First-principles data

With DFT-HSE06, we obtain for Ag2Sr3O5 [Immm] a largest atomic moment of 0.31 μB and a magnetisation of 0.00 T.
With DFT-r2SCAN, we obtain for Ti3RhS6 (2-1-16) [R-3] a work function of 5.0 eV.
With DFT-HSE06, we obtain for LiCrGeO4 [P4122] a calculated least direct gap of 5.21 eV and a calculated band gap with spin-orbit coupling of 5.20 eV.
With r2SCAN+rVV10, we obtain for TiMgN2 (10-14) [R-3m] an ionization energy of 4.3 eV.
Calculations on Ca7Sb3N2 [I4/mmm] with DFT-r2SCAN yield a mean ε2 of the transitions between bands from 800 to 2500 nm of 6.3, a mean absorption of a small sphere in water from 700 to 1350 nm of 10.4 μm² per μm³ and a mean absorption of a small sphere in water from 400 to 700 nm of 2.7 μm² per μm³.
Calculations on HgAg2SiTe4 [I-4] (temperature: 600, bands: hse06, carriers: holes, doping: 19) with AMSET without the carriers' screening of phonons (r2SCAN's bands fitted to HSE06's, with spin-orbit coupling) yield a mobility of holes at 600 K by AMSET of 27 cm²/(V s), a mobility of holes at 600 K by AMSET along the second-best axis of 25 cm²/(V s), a share of polar phonons in the pure crystal's scattering of holes at 600 K of 92 %, a rate at which polar phonons scatter holes in the pure crystal at 600 K of 103.9 per ps, a mobility with 10¹⁹ holes per cm³ at 600 K by AMSET of 24 cm²/(V s) and a conductivity with 10¹⁹ holes per cm³ at 600 K by AMSET of 39 S/cm.
Calculations on Cu2ZnSnS4 (CZTS) [I-4] with DFT-r2SCAN yield a lattice thermal conductivity in its best direction at 300 K by the Boltzmann equation in r2SCAN of 9.51 W/(m K).
Calculations on ordered HgTe0.75Se0.25 [P-4m2] with r2SCAN+rVV10 yield a volume of 33 Å³/atom.
With r2SCAN+rVV10, for one domain at 0 K, we obtain for Al4Gd4O11 [Pm] a size of the longitudinal piezoelectric coefficient d along c of 0.1 pC/N.
With r2SCAN+rVV10 with the gap of HSE06, with independent particles, we obtain for ordered ZnSe0.25S0.75 [R3m] a highest principal long-wave refractive index of 2.34 and an energy of the single oscillator that stands for its dispersion of 6.9 eV.
Calculations on the (31-1) surface of Cd2Ge2AsP3 [C2] with DFT-r2SCAN yield a surface energy of 0.8 J/m2.
With DFT-r2SCAN, we obtain for LaThTe6 [Amm2] a net moment of 0.0 μB/atom.
With DFT-HSE06, we obtain for Ca3Ga2P4 [C2/c] a lattice thermal conductivity along a at 300 K by the Boltzmann equation in HSE06 of 2.01 W/(m K), a lattice thermal conductivity along b at 300 K by the Boltzmann equation in HSE06 of 2.14 W/(m K), a lattice thermal conductivity along c at 300 K by the Boltzmann equation in HSE06 of 1.76 W/(m K), a free path beyond which half of the heat is carried at 300 K by the Boltzmann equation in HSE06 of 25.5 nm, a mean lattice thermal conductivity with one isotope of each element at 300 K by the Boltzmann equation in HSE06 of 1.98 W/(m K) and a share of the heat-carrying phonons' scattering that is by four-phonon collisions at 300 K by the Boltzmann equation in HSE06 of 14.8 %.
Calculations on BiHg3Cs (010) [Cmcm] with r2SCAN+rVV10 yield a work function of 2.6 eV.
Calculations on ternary skutterudite Ge3Ir2S3 [R-3] with r2SCAN+rVV10 yield a calculated band gap of 1.1 eV.
Calculations on TcMg [P4/nmm] with r2SCAN+rVV10 yield an energy of formation of 0.0 eV/atom.